At the r²SCAN+rVV10//rev-vdW-DF2 level, SiO* → O* + Si* on Al/Sc-terminated Al3Sc(111) (remark: not checked against measurements) shows a reaction energy with each species adsorbed separately of -1.54 eV.

According to rev-vdW-DF2//r²SCAN+rVV10, CO2/AlN(10-10), clean surface (coverage 1.08 per nm², intact) (remark: not checked against measurements) has an adsorption energy, negative when adsorption is favourable of -2.51 eV.

At the ωB97M-V//ωB97X-D3(BJ) level, the product complex of the gas-phase ligand exchange Ti(N(CH3)2)4 + Si2H6 → TiH(N(CH3)2)3 + CH3N(CH3)SiH2SiH3 (singlet) (remark: not checked against measurements) shows an enthalpy minus the summed enthalpies of the isolated reactants, all at 298 K of 21.4 kJ mol⁻¹.

According to DFT-r2SCAN, wurtzite AlN co-doped with Li (16.7% of cation sites) and Ta (16.7% of cation sites) (stress-free, one quasi-random Al32Li8Ta8N48 cell, single domain) (remark: the same calculation in r2SCAN+rVV10 missed its lab check; uncertain, as one strain is very soft) has a d31 of -8.7 pm/V and a d15 of -0.9 pm/V.

According to ωB97M-V/SMD//B3LYP-D4, the aqueous cleavage of the Si-O bond of Si(OSiH3)2F-OSiH3 (a cluster model of SiO2) by H2PO4⁻ (3 further explicit waters, etchant at 1 mol/L, associative path) (remark: this method missed its lab check; in ωB97M-V/SMD it lies below a neighboring minimum, so is no barrier from that side) has a Gibbs energy of activation Δ‡G for TS1 measured from the isolated reactants (formation of the Si-O bond, 25 °C) of 30.7 kJ mol⁻¹.

According to HSE06-D3(BJ)//r²SCAN+rVV10, the reaction OctPO3H2 → C8H18O3P* + H* (by O-H scission, opening one of the surface's Si-O bonds; OctPO3H2 = octylphosphonic acid) on methylated a-SiO2 (SiOCH model) with 2.8 Si-CH3 and 1.4 OH per nm² (2.90 nm² cell) (remark: not checked against measurements; one patch of a glass that a learned potential made; the slab may have a lower form) has a reaction energy to the adsorbed products relative to the separated reactants (annealed surface) of -0.34 eV.

According to DFT-r2SCAN, an O atom (bonded to 3 In and 1 Zn; 2.81 Å from the defect) at an O vacancy holding two H (charge 0; as two H on metals; the missing O was bonded to 2 In and 2 Zn; nearest metals Zn at 1.9 Å, In at 2.2 Å, Zn at 2.5 Å, In at 2.5 Å and Zn at 3.0 Å) in In-Ga-Zn oxide (amorphous, 3:1:1 metal atomic ratio) (remark: such values missed their lab check; a learned potential made the glass) has a ¹⁷O quadrupolar coupling constant C_Q of 3.11 MHz and a quadrupolar asymmetry of 0.46.

At the r²SCAN+rVV10 level, the etch step (*Si)GeH2F + HF(g) → *SiH + GeH2F2(g) (HF breaking the last Ge-Si back bond) on mono-H-terminated Si(111), one H per top-layer Si (1.15 nm² cell) shows a Ge-F separation at the saddle point (bond formed in the reaction) of 2.04 angstrom, a Si-H separation at the saddle point (bond formed in the reaction) of 1.73 angstrom, a r(F-H) at the TS, bond broken of 1.34 angstrom, a r(Ge-Si) at the TS, bond broken of 2.73 angstrom and a lower bound on the imaginary frequency of the transition state of 944 cm-1.

At the HSE06 (relaxed in HSE06) level, O-site Cl in amorphous In-Ga mixed oxide ([In]:[Ga] = 2:1) (Fermi level at the conduction band minimum, against ½Cl2 and ½O2) (remark: a learned potential made the glass; not checked against measurements; some sites trap no further electrons; some of its traps are shallow in r2SCAN, and may ionise in a larger cell) shows a standard deviation of the formation energy over sites, charge state -1 of 0.57 eV.

According to scalar-relativistic MP2, an isolated neutral In–La atom pair (lowest electronic state found, relative to the separate atoms) (remark: not checked against measurements) has an interaction energy at a separation of 0.45 Å of 4966.5 eV, an interaction energy at a separation of 0.5 Å of 3651.0 eV, an interaction energy at a separation of 0.6 Å of 2017.6 eV, an interaction energy at a separation of 0.7 Å of 1191.3 eV, an interaction energy at a separation of 0.8 Å of 750.0 eV and an interaction energy at a separation of 0.9 Å of 472.8 eV.

According to LAK on r²SCAN geometries, an O atom (bonded to 2 In and 1 Zn; 3.31 Å from the defect) at an O vacancy (charge 0; the missing O was bonded to 2 Ga and 2 Zn; nearest metals Ga at 1.4 Å, Zn at 1.6 Å, Zn at 2.3 Å, Ga at 2.4 Å and Zn at 3.5 Å) in a-InGaZnO4 (remark: such values missed their lab check; a learned potential made the glass) has a ¹⁷O quadrupolar coupling constant C_Q of 3.93 MHz.

According to B3LYP-D4/C-PCM with 12 explicit outer waters, aqueous [Bi(OH)3(H2O)] (seesaw, singlet) has a mean bond length ⟨Bi–OH⟩ of 2.154 angstrom, an average Bi–O distance to the coordinated water molecules of 2.940 angstrom, a total number of HBs donated to the outer solvating waters of 4 and a nHB accepted from outer-shell waters of 5.

At the DFT (LDA) level, orthorhombic Pca2₁ HfO2 (clamped to the polar phase's (011) plane at -2% biaxial strain, in its own lowest orientation) (remark: not checked against measurements) shows a film energy relative to the polar orthorhombic phase (Pca2_1) film of 0.0 meV per formula unit.

At the CCSD(T)//PBE0-D3(BJ) level, the gas-phase reaction Nb(iBu)F4 → NbF4 + iBu (remark: not checked against measurements) shows a BDE_298 of 229.8 kJ mol⁻¹.

At the ωB97M(2)//PBE0-D3(BJ) level, the gas-phase reaction MoO2Cl → MoO2 + Cl shows a ΔHr(T = 298 K) of 450.2 kJ mol⁻¹.

At the r²SCAN + T-matrix and Boltzmann transport level, C_Be in bromellite (BeO) (charge +2, no free-carrier scattering, 1e20 defects/cm³) (remark: this method missed its lab check on dopants that give free carriers; the defect's scattering is probably a little low) shows a lattice thermal conductivity perpendicular to the c axis at 300 K of 178 W m-1 K-1 and a c-axis lattice thermal conductivity κL at 300 K of 173 W m-1 K-1.

According to LAK on r²SCAN geometries, an O atom (bonded to 2 In and 2 Zn; 3.44 Å from the defect) at interstitial H (charge +1; as a hydroxyl; nearest metals In at 2.5 Å, In at 2.7 Å, In at 2.7 Å, In at 2.7 Å and Zn at 2.7 Å) in In-Ga-Zn oxide (amorphous, 2:2:1 metal atomic ratio) (remark: such values missed their lab check; a learned potential made the glass; includes a lasting rearrangement of the glass; the sign means little, as η is near 1) has a ¹⁷O quadrupolar coupling constant C_Q of -1.81 MHz.

According to DD-r²SCAN, Be_C in 4H-SiC [P63mc] (on the quasi-cubic site of C, net spin 3 μB at charge +1 and 2 μB at charge 0) (remark: one charge is never the lowest (negative U); the same atoms are lower as another defect; the spin is unsure) has a total mass-weighted distortion ΔQ (+1/0) of 1.17 amu^½ Å and a largest single-atom relaxation between charge states +1 and 0 of 0.13 angstrom.

According to CCSD(T)//ωB97X-D3(BJ), e + SiH2(CO) → CO + SiH2+ + 2e (dissociative ionization, gas phase) (remark: not checked against measurements) has a reaction threshold energy from thermochemistry at 0 K of 10.03 eV.

At the DD-PBE0 on HSE06 geometries level, Mg_In in bixbyite In2O3 (charge +1, spin 1, on the In site with 6 O at a mean 2.19 Å, about C1 symmetry, nucleus: Mg with 6 O at 2.06 to 2.20 Å, part of the defect, 2.2 Å from the atom with the most spin) (remark: a lower, rearranged state exists) shows a ²⁵Mg quadrupolar coupling constant CQ of 5.51 MHz and a spin density integrated over the atom's Voronoi cell of -0.013 electrons.

At the r²SCAN + a Boltzmann size-effect model level, D8m W5Si3 ((111) top surface, current along [10-1], single crystal with fully diffuse surfaces) (remark: not checked against measurements; its bulk resistivity comes from a calculation that missed its lab check) shows a 295 K resistivity of a square nanowire, 5 nm × 5 nm cross-section of 80.7 uOhm cm, a 295 K resistivity of a square nanowire, 10 nm × 10 nm cross-section of 62.9 uOhm cm and a 295 K resistivity of a square nanowire, 20 nm × 20 nm cross-section of 54.4 uOhm cm.

According to r²SCAN+rVV10, HfO2:(Sc,H) in the polar Pca2₁ phase, 3.12% cation-site Sc and 1.56% anion-site H (stress-free, one quasi-random Hf31ScO63H cell) has a mean Bader charge on Sc atoms of 2.11 e, a mean Bader charge on Hf atoms of 2.73 e, a mean Bader charge on O atoms of -1.37 e and a mean Bader charge on H atoms of -0.66 e.

At the RPBE level, Ti_Mo in body-centered cubic Mo (remark: the same calculation in PBEsol missed its lab check) shows a trace of the relaxation volume tensor of -0.1 Å^3, a formation energy sensitivity to equibiaxial tensile strain in the (110) plane, ∂E_form/∂ε of 1 meV/% and a dE_f/dε (uniaxial stress ∥ [100], tensile ε > 0) of 0 meV/%.

At the transition-state theory with Eckart tunneling on PW6B95-D3(BJ)//ωB97X-D3(BJ) level, BCl3 + SiH(CH3)3 → BHCl2 + SiCl(CH3)3 (gas-phase ligand exchange) (remark: not checked against measurements) shows a log₁₀[k∞(100 °C)/(cm³ molec⁻¹ s⁻¹)] of -22.4, a log₁₀[k∞(200 °C)/(cm³ molec⁻¹ s⁻¹)] of -20.7, a log₁₀[k∞(300 °C)/(cm³ molec⁻¹ s⁻¹)] of -19.5 and a log₁₀[k∞(400 °C)/(cm³ molec⁻¹ s⁻¹)] of -18.7.

According to rev-vdW-DF2, Zr(NMe2)4 adsorbed on bare C54-TiSi2(001) (coverage 0.64 per nm², intact) (remark: not checked against measurements; the thin slab distorts; the surface is metastable, as it has a lower form; a bond of the surface opens) has an adsorption energy, negative when adsorption is favourable of -3.31 eV.

At the CCSD(T)//PBE0-D3(BJ) level, the gas-phase reaction Mg(Me-amd)2 → Mg(Me-amd) + Me-amd (Me-amd: N,N'-dimethylacetamidinato) (remark: not checked against measurements; the program warned about an electronic state) shows a BDE_298 of 453.7 kJ mol⁻¹.

At the ωB97M(2) with measured sublimation enthalpies and rev-vdW-DF2's formation energy of the solid level, the reaction IrH(PF3)4(g) + 1/3 Si3H8(g) → IrSi(s) + 4 PF3(g) + 11/6 H2(g), per IrH(PF3)4 consumed (remark: the same calculation in ωB97M-V missed its lab check) shows a ΔrH(298 K) of 1.45 eV.

According to transition-state theory with Eckart tunneling on ωB97M-V//ωB97X-D3(BJ), the gas-phase reaction Si(CH3)3(N(CH3)2) + Si(OCH3)(OSiH3)3 → Si(CH3)3(OSi(OSiH3)3) + N(CH3)3 (second reactant: a molecular model of a methoxy group; surface modeled: silica) (remark: not checked against measurements) has a log₁₀[k∞(100 °C)/(cm³ molec⁻¹ s⁻¹)] of -54.6, a log₁₀[k∞(200 °C)/(cm³ molec⁻¹ s⁻¹)] of -46.9, a log₁₀[k∞(300 °C)/(cm³ molec⁻¹ s⁻¹)] of -41.8 and a log₁₀[k∞(400 °C)/(cm³ molec⁻¹ s⁻¹)] of -38.1.

At the ωB97M-V//ωB97X-D3(BJ) level, the gas-phase dissociative electron attachment e⁻ + Htriaz → CH3CHNNNHCH(CH3)2 + CH3⁻ (parent molecule: 1,3-diisopropyltriazene) (remark: not checked against measurements) shows a reaction threshold energy from thermochemistry at 0 K of 2.91 eV.

At the transition-state theory on r²SCAN+rVV10 level, the reaction C4H9S* → C4H9* + S* at a full inhibitor layer of butanethiol (bound by BuSH → C4H9S* + ½ H2; 6.1 per nm²) on clean Co(0001) (1.47 nm² cell) (remark: this method missed its lab check on layers' densities and losses; other bonds change too; the products may lie far above their lowest places) shows a log10(k_rev/s⁻¹) at 250 °C of 12.6.

According to DFT-r2SCAN, wurtzite AlN co-doped with Ca (12.5% of cation sites) and Ge (12.5% of cation sites) (stress-free, one quasi-random Al36Ca6Ge6N48 cell) has a piezoelectrically stiffened longitudinal sound velocity along the c axis of 9.63 km/s.

At the r²SCAN+rVV10 level, a free-standing (111) film of 6 cation layers cut from polar orthorhombic (Pca21) ZrO2 (polar axis c, 1×2 cell, with 2 × (OH⁻ added on the positive face and H⁺ added on the negative face) per 92 Å² cell) (remark: not checked against measurements) shows an avg. OH–cation bond length (CN 2, negative polar face) of 2.22 angstrom and a mean Bader charge of μ_2-OH on the face at the negative end of the polarization of -0.71 e.